Simulation summary

r²SCAN+rVV10 gives the 119Sn Mössbauer spectrum of Cs2RbSn2I7 (I4/mmm) a δ(Sn) relative to CaSnO$_{3}$ or SnO$_{2}$ of 3.86 mm/s, a quadrupole splitting (QS) at the Sn site of 0.06 mm/s, an EFG V$_{zz}$ (Sn) of -0.68 ×10²¹ V/m² and a quadrupole asymmetry parameter for tin of 0.00.
DFT (r2SCAN) gives the 119Sn Mössbauer spectrum of BaMgAuSn2 (I-4m2) a δ(Sn) relative to CaSnO$_{3}$ or SnO$_{2}$ of 1.96 mm/s, a quadrupole splitting (QS) at the Sn site of 1.29 mm/s, an EFG V$_{zz}$ (Sn) of -15.2 ×10²¹ V/m² and a quadrupole asymmetry parameter for tin of 0.39.
DFT (r2SCAN) predicts that the 119Sn Mössbauer resonance in tetragonal Y$_{2}$Pd$_{2}$Sn (P4/mbm, tetragonal) has a δ(Sn) relative to CaSnO$_{3}$ or SnO$_{2}$ of 1.82 mm/s, a quadrupole splitting (QS) at the Sn site of -0.74 mm/s, an EFG V$_{zz}$ (Sn) of 8.90 ×10²¹ V/m² and a quadrupole asymmetry parameter for tin of 0.00.
DFT (r2SCAN) gives the 119Sn Mössbauer resonance in monoclinic Na$_{5}$SnP$_{3}$ (P2$_{1}$/c, monoclinic) a δ(Sn) relative to CaSnO$_{3}$ or SnO$_{2}$ of 1.54 mm/s, a quadrupole splitting (QS) at the Sn site of 0.66 mm/s, an EFG V$_{zz}$ (Sn) of -7.26 ×10²¹ V/m² and a quadrupole asymmetry parameter for tin of 0.77.
DFT (r2SCAN) predicts that the 119Sn Mössbauer spectrum of CaSn2O5 (Cmcm) has a δ(Sn) relative to CaSnO$_{3}$ or SnO$_{2}$ of 0.19 mm/s, a quadrupole splitting (QS) at the Sn site of -0.40 mm/s, an EFG V$_{zz}$ (Sn) of 4.32 ×10²¹ V/m² and a quadrupole asymmetry parameter for tin of 0.89.
DFT (r2SCAN) predicts that the 119Sn Mössbauer spectrum of LaCu2AlSn (P4/nmm) has a δ(Sn) relative to CaSnO$_{3}$ or SnO$_{2}$ of 1.77 mm/s, a quadrupole splitting (QS) at the Sn site of -0.49 mm/s, an EFG V$_{zz}$ (Sn) of 5.96 ×10²¹ V/m² and a quadrupole asymmetry parameter for tin of 0.00.
DFT (r2SCAN) predicts that the 119Sn Mössbauer resonance in orthorhombic Ag$_{7}$Zn$_{2}$GaSn$_{2}$ (Cmmm, orthorhombic) has a δ(Sn) relative to CaSnO$_{3}$ or SnO$_{2}$ of 2.19 mm/s, a quadrupole splitting (QS) at the Sn site of -0.58 mm/s, an EFG V$_{zz}$ (Sn) of 6.68 ×10²¹ V/m² and a quadrupole asymmetry parameter for tin of 0.58.
DFT (r2SCAN) predicts that the 119Sn Mössbauer resonance in wurtz-stannite Li$_{2}$CdSnS$_{4}$ has a δ(Sn) relative to CaSnO$_{3}$ or SnO$_{2}$ of 1.27 mm/s, a quadrupole splitting (QS) at the Sn site of 0.04 mm/s, an EFG V$_{zz}$ (Sn) of -0.47 ×10²¹ V/m² and a quadrupole asymmetry parameter for tin of 0.61.
DFT (r2SCAN) gives the 119Sn Mössbauer resonance in hexagonal Nb$_{6}$FeSn$_{2}$ (P$\bar{6}$2m, hexagonal) a δ(Sn) relative to CaSnO$_{3}$ or SnO$_{2}$ of 1.62 mm/s, a quadrupole splitting (QS) at the Sn site of -0.91 mm/s, an EFG V$_{zz}$ (Sn) of 10.9 ×10²¹ V/m² and a quadrupole asymmetry parameter for tin of 0.00.
r²SCAN+rVV10 gives the 119Sn Mössbauer resonance in rhombohedral GaSnSe (R$\bar{3}$m, rhombohedral) a δ(Sn) relative to CaSnO$_{3}$ or SnO$_{2}$ of 1.91 mm/s and a quadrupole splitting (QS) at the Sn site of -0.05 mm/s.
DFT (r2SCAN) predicts that the 119Sn Mössbauer resonance in hexagonal Y$_{3}$RhSn$_{3}$Ge$_{2}$ (P$\bar{6}$2m, hexagonal) has a δ(Sn) relative to CaSnO$_{3}$ or SnO$_{2}$ of 1.99 mm/s, a quadrupole splitting (QS) at the Sn site of 1.28 mm/s, an EFG V$_{zz}$ (Sn) of -15.4 ×10²¹ V/m² and a quadrupole asymmetry parameter for tin of 0.01.
DFT (r2SCAN) gives the 119Sn Mössbauer resonance in rhombohedral MgPd$_{4}$Sn$_{2}$ (R$\bar{3}$m, rhombohedral) a δ(Sn) relative to CaSnO$_{3}$ or SnO$_{2}$ of 1.56 mm/s, a quadrupole splitting (QS) at the Sn site of -0.11 mm/s, an EFG V$_{zz}$ (Sn) of 1.36 ×10²¹ V/m² and a quadrupole asymmetry parameter for tin of 0.00.
r²SCAN+rVV10 predicts that the 119Sn Mössbauer resonance in trigonal KScSnBr$_{6}$ (P$\bar{3}$1c, trigonal) has a δ(Sn) relative to CaSnO$_{3}$ or SnO$_{2}$ of 4.21 mm/s, a quadrupole splitting (QS) at the Sn site of -0.12 mm/s, an EFG V$_{zz}$ (Sn) of 1.40 ×10²¹ V/m² and a quadrupole asymmetry parameter for tin of 0.00.
DFT (r2SCAN) predicts that the 119Sn Mössbauer resonance in tetragonal MnSnGeO$_{6}$ (P4$_{2}$nm, tetragonal) has a δ(Sn) relative to CaSnO$_{3}$ or SnO$_{2}$ of 0.07 mm/s, a quadrupole splitting (QS) at the Sn site of 0.47 mm/s, an EFG V$_{zz}$ (Sn) of -4.94 ×10²¹ V/m² and a quadrupole asymmetry parameter for tin of 0.95.
r²SCAN+rVV10 predicts that the 119Sn Mössbauer spectrum of La6SnAs4 (Cmcm) has a δ(Sn) relative to CaSnO$_{3}$ or SnO$_{2}$ of 1.93 mm/s, a quadrupole splitting (QS) at the Sn site of 0.72 mm/s, an EFG V$_{zz}$ (Sn) of -8.38 ×10²¹ V/m² and a quadrupole asymmetry parameter for tin of 0.48.
DFT (r2SCAN) predicts that the 119Sn Mössbauer spectrum of Au6SnBi (Pmm2) has a δ(Sn) relative to CaSnO$_{3}$ or SnO$_{2}$ of 2.64 mm/s, a quadrupole splitting (QS) at the Sn site of 0.69 mm/s, an EFG V$_{zz}$ (Sn) of -8.30 ×10²¹ V/m² and a quadrupole asymmetry parameter for tin of 0.15.